Simulation summary

Formula	Symmetry	System	Functional	Remark	Result	measured
sodium tantalum niobium oxide (Na<sub>2</sub>TaNbO<sub>6</sub>)	#146	-	TASK	doubtful	harmonic mean of the directional hole effective masses 4.632 mₑ	-
CdAlSbSe	#160	-	PET-OMAD-S (machine-learned potential)	-	heat of formation -0.38 eV/atom	-
hafnium niobium vanadium nitride (HfNb<sub>3</sub>V<sub>2</sub>N<sub>6</sub>)	#156	-	r2SCAN+SOC	-	near-Fermi-level density of states (DOS, window half-width ≈ 0.4 eV) 0.308 states/eV per atom	-
tetragonal IrPdNi2Si2	#99	Bi_{Si} center (next to 1 Ir, 4 Ni and 4 Pd), 1 out of 8	r2SCAN+SOC	doubtful: it includes the strain energy of another functional's geometry	substitution energy E<sub>sub</sub> 3.21 eV	-
calcium gallium phosphide (Ca<sub>3</sub>Ga<sub>2</sub>P<sub>4</sub>)	#15	substitutional Pb impurity at the Ga site (Pb<sub>Ga</sub>), 25% Pb	r2SCAN meta-GGA	-	unit-cell parameter a 12.68 Å; unit cell dimension b 9.978 Å; c 6.724 Å; mean distance between the dopant and its 4 nearest neighbours 2.689 Å; change in average atomic volume 5.912 %	-
PtAu2Zn	P4mm	-	GGA-PBEsol	-	incompressibility 182 GPa	-
platinum	#139	(110)-oriented surface, 7.1 Å film	HSE06 hybrid DFT	doubtful: it includes the strain energy of another functional's geometry	γ<sub>surf</sub> 1.59 J/m2	Pt (Fm-3m): mean surface energy = 2.28 J/m² (at the melting point)
PtIn<sub>2</sub> intermetallic	#225	substitutional W impurity at the In site (W<sub>In</sub>), 1 in 16	r2SCAN meta-GGA	-	unit-cell parameter a 6.385 Å; mean distance between the dopant and its 4 nearest neighbours 2.572 Å; change in average atomic volume -0.870 %	-